Computed values

V2CAsP [P2/m, monoclinic] by rVV10 => mean distance from As to its 3 nearest neighbours 2.564 Å, mean distance from P to its 3 nearest neighbours 2.427 Å
ScBiAs2Se4Te2 [Cm, monoclinic] by r²SCAN+D3(BJ) => mean distance from As to its 3 nearest neighbours 2.677 Å, mean distance from Bi to its 3 nearest neighbours 2.817 Å
InB4PSb3As [P1, triclinic] by DFT (r2SCAN) => mean distance from As to its 3 nearest neighbours 2.153 Å
La2Pt2SbAs [C2/m, monoclinic] by DFT (r2SCAN) => mean distance from As to its 3 nearest neighbours 2.519 Å, mean distance from Sb to its 3 nearest neighbours 2.662 Å
Hg3SbAs2P3 [Cm, monoclinic] by rVV10 => mean distance from As to its 3 nearest neighbours 2.413 Å, mean distance from Sb to its 3 nearest neighbours 2.619 Å